[Meep, on r2SCAN with the gap of HSE06] TaTiCaLiO₆ [R3, #146]: efficiency of one zone of a flat lens at a wavelength of 365 nm = 76 %